We ran DFT-r2SCAN on La4Ti2W7O27 (P321, trigonal) (wavelength: 633, thickness: 10) and found that its least plasma energy over polarisations is 1.37 eV, its ratio of the second-greatest to the greatest of the three principal plasma energies is 1, its width of the clear window above the lowest plasmon is 1.73 eV, its reflectance at 633 nm is 67 %, its plasmonic quality −ε1/ε2 at 633 nm is 2.27 and its lightness L* is 56.
When Cu24MgAl7S32 (Cm, monoclinic) is calculated with DFT-r2SCAN, the least plasma energy over polarisations is 2.01 eV, the ratio of the second-greatest to the greatest of the three principal plasma energies is 0.99, the share of sunlight that a flat surface absorbs is 50 %, the transmittance of daylight through a film 200 nm thick is 14 %, the plasmonic quality −ε1/ε2 at 555 nm is 0.00 and the reflectance at 555 nm is 4 %.
When Rb6K6WO6 (R-3, rhombohedral) is calculated with DFT-r2SCAN, the least plasma energy over polarisations is 2.02 eV, the ratio of the second-greatest to the greatest of the three principal plasma energies is 1, the share of sunlight that a flat surface absorbs is 57 %, the transmittance of daylight through a film 10 nm thick is 94 %, the plasmonic quality −ε1/ε2 at 633 nm is 0.58 and the reflectance at 633 nm is 35 %.
We ran DFT-r2SCAN on La4Nb4W5O27 (P-3c1, trigonal) (wavelength: 633, thickness: 10) and found that its least plasma energy over polarisations is 3.65 eV, its ratio of the second-greatest to the greatest of the three principal plasma energies is 1, its width of the clear window above the lowest plasmon is 0.00 eV, its reflectance at 633 nm is 43 %, its plasmonic quality −ε1/ε2 at 633 nm is 0.86 and its lightness L* is 50.
When U2Re2C3 (C2/m) (wavelength: 633, thickness: 10) is calculated with DFT-r2SCAN, the least plasma energy over polarisations is 1.25 eV, the ratio of the second-greatest to the greatest of the three principal plasma energies is 0.88, the reflectance at 633 nm is 53 %, the plasmonic quality −ε1/ε2 at 633 nm is 0.00, the lightness L* is 78 and the redness a* is -1.
We ran DFT-r2SCAN on Nd7Cu8O16 (I4/mmm, tetragonal) and found that its least plasma energy over polarisations is 2.37 eV, its ratio of the second-greatest to the greatest of the three principal plasma energies is 1, its share of sunlight that a flat surface absorbs is 63 %, its transmittance of daylight through a film 10 nm thick is 84 %, its plasmonic quality −ε1/ε2 at 633 nm is 0.00 and its reflectance at 633 nm is 11 %.
We ran DFT-r2SCAN on LuC (Fm-3m, cubic) (wavelength: 633, thickness: 10) and found that its least plasma energy over polarisations is 7.18 eV, its ratio of the second-greatest to the greatest of the three principal plasma energies is 1, its width of the clear window above the lowest plasmon is 0.00 eV, its reflectance at 633 nm is 79 %, its plasmonic quality −ε1/ε2 at 633 nm is 2.18 and its lightness L* is 89.
When Hf31C16N16 (R3m, rhombohedral) (wavelength: 633, thickness: 10) is calculated with DFT-r2SCAN, the least plasma energy over polarisations is 4.88 eV, the ratio of the second-greatest to the greatest of the three principal plasma energies is 1, the width of the clear window above the lowest plasmon is 0.00 eV, the reflectance at 633 nm is 22 %, the plasmonic quality −ε1/ε2 at 633 nm is 0.00 and the lightness L* is 57.
We ran DFT-r2SCAN on CuS (F-43m) and found that its least plasma energy over polarisations is 5.88 eV, its ratio of the second-greatest to the greatest of the three principal plasma energies is 1, its share of sunlight that a flat surface absorbs is 24 %, its transmittance of daylight through a film 200 nm thick is 1 %, its plasmonic quality −ε1/ε2 at 555 nm is 4.66 and its reflectance at 555 nm is 83 %.
We ran DFT-PBEsol on rock salt LaTe (wavelength: 633, thickness: 10) and found that its least plasma energy over polarisations is 4.98 eV, its ratio of the second-greatest to the greatest of the three principal plasma energies is 1, its reflectance at 633 nm is 28 %, its plasmonic quality −ε1/ε2 at 633 nm is 0.00, its lightness L* is 52 and its redness a* is 13.
We ran DFT-r2SCAN on Mg2Zr6CN7 (Fm-3m) and found that its least plasma energy over polarisations is 5.45 eV, its ratio of the second-greatest to the greatest of the three principal plasma energies is 1, its share of sunlight that a flat surface absorbs is 47 %, its transmittance of daylight through a film 200 nm thick is 7 %, its plasmonic quality −ε1/ε2 at 555 nm is 0.00 and its reflectance at 555 nm is 13 %.
When Sn2SbO6 (P42/mnm, tetragonal) is calculated with DFT-r2SCAN, the least plasma energy over polarisations is 2.45 eV, the ratio of the second-greatest to the greatest of the three principal plasma energies is 1, the share of sunlight that a flat surface absorbs is 74 %, the transmittance of daylight through a film 200 nm thick is 4 %, the plasmonic quality −ε1/ε2 at 555 nm is 0.00 and the reflectance at 555 nm is 12 %.